DFT results

## CaCu2GeSi [I4mm, No. 107]
MACE-MPA-0 (machine-learned potential) results
incompressibility: 86 GPa

## Al6As5Sb [C222, No. 21]
PET-OMAD-S+D3(BJ) (machine-learned potential) results
incompressibility: 69 GPa

## Ga4AlP5 [I-4, No. 82]
PET-OMAD-S (machine-learned potential) results
incompressibility: 79 GPa

## KY2NbO6 [C2/m, No. 12]
MACE-MPA-0 (machine-learned potential) results
incompressibility: 97 GPa

## Ca2YMg3 [P4/mmm, No. 123]
DFT-PBEsol results
incompressibility: 31 GPa

## TiTaSi2 [P2/m, No. 10]
DFT-PBEsol results
incompressibility: 166 GPa

## Mg4PdAl [I422, No. 97]
DFT (LDA) results
incompressibility: 67 GPa

## YCo2SiSb [I4mm, No. 107]
SevenNet-l3i5 (machine-learned potential) results
incompressibility: 118 GPa

## LaCrSi2 [Cmcm, No. 63]
DFT-PBEsol results
remark: not the ground state
incompressibility: 107 GPa

## Mg3Sc4Ru [P4/mmm]
hybrid DFT (HSE06) results
incompressibility: 62 GPa

## Mg7S5SeTe [R3m]
MACE-MPA-0 (machine-learned potential) results
incompressibility: 66 GPa

## BaSr2CaPt [P4/mmm]
MACE-MPA-0 (machine-learned potential) results
incompressibility: 23 GPa

## Zn2HfO4 [Fd-3m]
PET-MAD-S 1.6 (machine-learned potential) results
incompressibility: 170 GPa

## BeCdSi2P4 [I-4, No. 82]
DFT-PBEsol results
incompressibility: 89 GPa

## Ba2GaNbO6 [Fm-3m, No. 225]
PET-MAD-S 1.6 (machine-learned potential) results
incompressibility: 160 GPa

## CaSr3Zn2 [P4mm, No. 99]
SevenNet-0 (machine-learned potential) results
incompressibility: 17 GPa

## Ag2Al2Se3S [C2, No. 5]
PET-OMAD-S (machine-learned potential) results
incompressibility: 40 GPa

## InNbCu4 [F-43m, No. 216]
DFT-PBEsol results
incompressibility: 156 GPa

## TiNb3B4 [Cm, No. 8]
SevenNet-l3i5 (machine-learned potential) results
incompressibility: 231 GPa

## InHgBi2Sb2 [Pm, No. 6]
hybrid DFT (HSE06) results
incompressibility: 32 GPa

## CaMg3 [P63/mmc, No. 194]
PET-OMAD-S (machine-learned potential) results
incompressibility: 29 GPa

## In4Al2As3Sb3 [P3m1]
MACE-MPA-0 (machine-learned potential) results
incompressibility: 48 GPa

## SnSi2Ge3 [Imm2, No. 44]
DFT-PBEsol results
incompressibility: 70 GPa

## YLuHgO2 [I4mm, No. 107]
DFT-PBEsol results
incompressibility: 85 GPa

## VMo [Cmmm]
DFT (r2SCAN) results
incompressibility: 234 GPa

## SrAg4P2 [R-3m, No. 166]
DFT-PBEsol results
incompressibility: 78 GPa

## Al2Ni3In [R-3m, No. 166]
PET-OMat-S (machine-learned potential) results
incompressibility: 126 GPa

## CoNi5 [P-62m, No. 189]
DFT (r2SCAN) results
incompressibility: 225 GPa

## Mg2Sc6N [Fm-3m, No. 225]
PET-OMAD-S (machine-learned potential) results
incompressibility: 60 GPa

## Sc2SSe2 [Immm, No. 71]
DFT-PBEsol results
incompressibility: 55 GPa

## Ta2MoW3 [Cmmm, No. 65]
MACE-MPA-0 (machine-learned potential) results
incompressibility: 320 GPa

## BaSrZn2Si2 [P-3m1, No. 164]
HSE12 results
incompressibility: 50 GPa